Computed values

When Al2Te3 in I41md (+3.6% uniaxial strain along [110]) is calculated with DFT-PBEsol, the mean atomic volume is 35 Å^3/atom.